First-principles data

1. polar orthorhombic (Pca21) Hf0.5Zr0.5O2 with Sc on 12.5% of the cation sites and W on 6.25% of the cation sites, stress-free, one quasi-random Hf13Zr13Sc4W2O64 cell, uniform polarization reversal with the polar and spacer layers swapping roles: r2SCAN+rVV10 (remark: this method missed its lab check; another path to the same state is lower; real films switch at far lower fields) intrinsic coercive field from the path's steepest slope (forward) 10.3 MV/cm, intrinsic coercive field from the path's steepest slope (backward) 12.5 MV/cm
2. polar orthorhombic (Pca21) HfO2 with In on 6.25% of the cation sites and compensating vacancies on 1.56% of the O sites, (001) film at +2% biaxial strain, one quasi-random Hf30In2O63 cell, uniform polarization reversal with the polar and spacer layers swapping roles: r2SCAN+rVV10 (remark: this method missed its lab check; the path passes a structure below both polar states; real films switch at far lower fields) intrinsic coercive field from the path's steepest slope (forward) 29.5 MV/cm, intrinsic coercive field from the path's steepest slope (backward) 37.1 MV/cm
3. polar orthorhombic (Pca21) Hf0.5Zr0.5O2 with N on 3.12% of the anion sites and compensating vacancies on 1.56% of the O sites, film orientation (001), biaxial strain -2%, one Hf16Zr16O61N2 SQS, switching path: uniform, via Pbcm, oxygen through the cation planes: PBEsol (remark: the same calculation in r2SCAN+rVV10 missed its lab check; real films switch at far lower fields) intrinsic coercive field from the path's steepest slope (forward) 19.9 MV/cm, intrinsic coercive field from the path's steepest slope (backward) 19.2 MV/cm
4. ZrO2 (polar orthorhombic, No. 29) doped with Ca and Ta on 6.25% and 12.5% of the cation sites respectively, 0 GPa, one Zr26Ta4Ca2O64 quasirandom supercell, spatially uniform +P to −P switching, tetragonal pathway: r2SCAN (remark: the same calculation in r2SCAN+rVV10 missed its lab check; real films switch at far lower fields) intrinsic coercive field from the path's steepest slope (forward) 8.9 MV/cm, intrinsic coercive field from the path's steepest slope (backward) 8.2 MV/cm
5. wurtzite GaN with In on 16.7% of the cation sites, (0001) film at +2% biaxial strain, one quasi-random Ga40In8N48 cell, uniform polarization reversal through the layered hexagonal structure: LDA (remark: the same calculation in r2SCAN+rVV10 missed its lab check; real films switch at far lower fields) intrinsic coercive field from the path's steepest slope (forward) 36.9 MV/cm, intrinsic coercive field from the path's steepest slope (backward) 37.0 MV/cm
6. ZrO2 (polar orthorhombic, No. 29) doped with Si and Ce on 3.12% and 3.12% of the cation sites respectively, fully relaxed, one Zr30SiCeO64 SQS, uniform shift-across (SA) switching path through Pbcm, O passing through the cation planes: r2SCAN (remark: the same calculation in r2SCAN+rVV10 missed its lab check; real films switch at far lower fields) intrinsic coercive field from the path's steepest slope (forward) 16.2 MV/cm, intrinsic coercive field from the path's steepest slope (backward) 16.6 MV/cm
7. polar Pca2₁ phase of ZrO2 with 3.12 cat.% Be and compensating vacancies on 1.56% of O sites, (111) epitaxial film, biaxial strain of +2%, alloy modelled by one Zr31BeO63 SQS, spatially uniform switching via a tetragonal structure: LDA (remark: the same calculation in r2SCAN+rVV10 missed its lab check; real films switch at far lower fields) intrinsic coercive field from the path's steepest slope (forward) 11.8 MV/cm, intrinsic coercive field from the path's steepest slope (backward) 6.1 MV/cm
8. ZrO2 (polar orthorhombic, No. 29) doped with Ba and W on 6.25% and 6.25% of the cation sites respectively, stress-free cell, one SQS of composition Zr28Ba2W2O64, uniform +P to -P reversal, polar ↔ spacer layers: PBEsol (remark: the same calculation in r2SCAN+rVV10 missed its lab check; real films switch at far lower fields) intrinsic coercive field from the path's steepest slope (forward) 6.4 MV/cm, intrinsic coercive field from the path's steepest slope (backward) 7.6 MV/cm